DFT results

r²SCAN gives the scandium palladium phosphide ScPdP in P2_1/m, #11 a 400–700 nm absorption cross section per volume of a sphere in water in the small-particle limit of 10 μm²/μm³ and a 700–1350 nm absorption cross section per volume of a sphere in water in the small-particle limit of 3.5 μm²/μm³.
r²SCAN predicts that the barium iridium arsenide BaIr2As2 in C2/c, #15 has a 400–700 nm absorption cross section per volume of a sphere in water in the small-particle limit of 16 μm²/μm³ and a 700–1350 nm absorption cross section per volume of a sphere in water in the small-particle limit of 5.4 μm²/μm³.
r²SCAN predicts that Nb2MoIr intermetallic in P4/mmm, #123 has a 400–700 nm absorption cross section per volume of a sphere in water in the small-particle limit of 10 μm²/μm³ and a 700–1350 nm absorption cross section per volume of a sphere in water in the small-particle limit of 2.6 μm²/μm³.
r²SCAN gives CaPdCu4 in F-43m a 400–700 nm absorption cross section per volume of a sphere in water in the small-particle limit of 20 μm²/μm³ and a 700–1350 nm absorption cross section per volume of a sphere in water in the small-particle limit of 3.8 μm²/μm³.
r²SCAN predicts that the vanadium carbide V3C in Cmcm, #63 has a 400–700 nm absorption cross section per volume of a sphere in water in the small-particle limit of 9.9 μm²/μm³ and a 700–1350 nm absorption cross section per volume of a sphere in water in the small-particle limit of 3.8 μm²/μm³.
r²SCAN gives MgZnIn14 intermetallic in P4/mmm, #123 a 400–700 nm absorption cross section per volume of a sphere in water in the small-particle limit of 3.1 μm²/μm³ and a 700–1350 nm absorption cross section per volume of a sphere in water in the small-particle limit of 0.88 μm²/μm³.
r²SCAN gives Zr2Au intermetallic in I4/mmm, #139 a 400–700 nm absorption cross section per volume of a sphere in water in the small-particle limit of 13 μm²/μm³ and a 700–1350 nm absorption cross section per volume of a sphere in water in the small-particle limit of 4.4 μm²/μm³.
r²SCAN predicts that Ti6Ir7Ga16 intermetallic in Fm-3m, #225 has a 400–700 nm absorption cross section per volume of a sphere in water in the small-particle limit of 17 μm²/μm³ and a 700–1350 nm absorption cross section per volume of a sphere in water in the small-particle limit of 4.5 μm²/μm³.
r2SCAN+rVV10 predicts that the niobium palladium selenide NbPd2Se3 in P2_1/m, #11 has a 400–700 nm absorption cross section per volume of a sphere in water in the small-particle limit of 11 μm²/μm³ and a 700–1350 nm absorption cross section per volume of a sphere in water in the small-particle limit of 5.8 μm²/μm³.
r2SCAN+rVV10 gives the barium lanthanum telluride Ba5La3Te8 in R-3m, #166 a 400–700 nm absorption cross section per volume of a sphere in water in the small-particle limit of 3.2 μm²/μm³ and a 700–1350 nm absorption cross section per volume of a sphere in water in the small-particle limit of 19 μm²/μm³.
r²SCAN gives YPtZn intermetallic in Cmcm, #63 a 400–700 nm absorption cross section per volume of a sphere in water in the small-particle limit of 24 μm²/μm³ and a 700–1350 nm absorption cross section per volume of a sphere in water in the small-particle limit of 5.9 μm²/μm³.
r²SCAN predicts that Sc4Mg2Zr intermetallic in Cmmm, #65 has a 400–700 nm absorption cross section per volume of a sphere in water in the small-particle limit of 21 μm²/μm³ and a 700–1350 nm absorption cross section per volume of a sphere in water in the small-particle limit of 4.7 μm²/μm³.